DFT results

Within r2SCAN, Co₃Ge [Fm3̄m, #225] is found to have a formation energy from the elements of 0.0 eV atom⁻¹.